| crystal | case | method | remark | segregation energy ΔE_seg from a bulk Ir substitutional site (negative if bound) [eV] |
|---|---|---|---|---|
| Co at the fcc Ir Σ9 (221)[1-10] symmetric tilt GB | solute swapped for an Ir atom 3.7 Å from the plane of the boundary, one per 0.89 nm² of boundary area | r2SCAN | this method missed its lab check | -0.11 |
| Ge at the coincidence interface of Ir(111) with Ti-terminated TiN(111) | substituting on the most compressed Ir site, one solute atom per 1.02 nm², matched at 16:13 surface cells, rotated by 13.9°, TiN strained by 0.8% and 0.8% | r2SCAN | not checked against measurements; an idealized interface, with no sites tried inside the TiN | -0.09 |